Computed values

- Mo in Im-3m, cleavage through a sheet of As on Mo sites in the (100) plane, 2.52 As per nm² or 1 per 4 primitive cells of the plane, neutral cell, cut between atomic planes 1.58 Å apart: r2SCAN+rVV10 on r2SCAN geometries (remark: the same calculation in r2SCAN missed its lab check; r2SCAN probably overstates the clean faces' magnetism) relaxed ΔW_sep per As atom (bulk-to-surface E_seg, negative if embrittling) -2.55 eV, relative change in relaxed work of separation with respect to the pure crystal -13.7 %